Calculated properties

hexagonal Co (space group P63/mmc), randomly placed interstitial B atoms, 3.1 defects per 100 lattice sites, initialized ferromagnetically / GGA-PBEsol / density 9.31 g/cm³ / volume change relative to the perfect crystal with the same number of lattice sites (uncertainty at least 0.5 percentage points) 2.3 %
cubic Ir (space group Fm-3m), randomly placed Re atoms on Ir sites, 12.0 defects per 100 lattice sites / GGA-PBEsol / density 22.5 g/cm³ / volume change relative to the perfect crystal with the same number of lattice sites (uncertainty at least 0.5 percentage points) 0.2 %
TiSi2 (space group Fddd), randomly placed Sb atoms on Si sites, 11.9 per 100 lattice sites, or 18% of the Si sites / GGA-PBEsol / density 5.08 g/cm³ / volume change relative to the perfect crystal with the same number of lattice sites (uncertainty at least 0.5 percentage points) 8.7 %
hexagonal Al3Zr4 (space group P6/mmm), randomly placed Zr atoms on Al sites, concentration 14% on the aluminum sublattice, 6.2 per 100 sites overall / GGA-PBEsol / density 5.69 g/cm³ / volume change relative to the perfect crystal with the same number of lattice sites (uncertainty at least 0.5 percentage points) 2.6 %